First-principles data

Compound  Space group  Case  experiment  Method  Result
ordered CsCaP₀.₅As₀.₅  P4mm  -  -  DFT-HSE06  C33 32.68 GPa; C44 7.19 GPa; Poisson's ratio (Voigt–Reuss–Hill average) 0.269; polycrystalline longitudinal sound velocity 3.335 km s⁻¹; polycrystalline shear wave velocity 1.874 km s⁻¹; Debye temperature from elastic constants 187.7 K
WZ GaAs  -  +1.8% shear strain between [0001] and [1-100]  unstrained GaAs (F-43m): hole mass = 0.45 m_e (300 K)  r2SCAN+D4  m_h* (harmonic average over directions) 0.147 m₀; median optical transition energy E_med 4.214 eV; energy relative to the unstrained structure 0.855 meV/atom; shearing stress (τ) 0.675 GPa